DFT results

[SCAN] AlB2-type HfB2 (P6/mmm), neutral O interstitial, 24-atom cell: density of states within about 0.4 eV of the Fermi level = 0.143 states/eV per atom
[HISS] NbS (P3m1), hafnium dopant on a niobium site (Hf_{Nb}), 1 out of 18 (remark: doubtful: the cell isn't fully relaxed): density of states within about 0.4 eV of the Fermi level = 0.479 states/eV per atom
[OFR2] Sn3Se4 (C2/m): density of states within about 0.4 eV of the Fermi level = 0.500 states/eV per atom
[r2SCAN] Co6PdRh (Amm2): density of states within about 0.4 eV of the Fermi level = 0.706 states/eV per atom, spin polarisation near the Fermi level = -64.48 %, largest spin moment on one atom = 2.058 μB
[r2SCAN] SrPt4In (F-43m), Al substituting for In, 1 in 4: density of states within about 0.4 eV of the Fermi level = 0.428 states/eV per atom
[r2SCAN] O4TaV (I-4m2), neutral tantalum monovacancy (v_{Ta}), supercell size: 30 atoms: density of states within about 0.4 eV of the Fermi level = 0.145 states/eV per atom, spin polarisation near the Fermi level = 90.10 %, net spin moment of the cell = 5 μB, largest spin moment on one atom = 1.623 μB
[LAK] S4V3 (P6_3/m): density of states within about 0.4 eV of the Fermi level = 0.479 states/eV per atom
[PBEsol] AuAg12In2Sn (P4mm), neutral Au interstitial, 32-atom cell: density of states within about 0.4 eV of the Fermi level = 0.274 states/eV per atom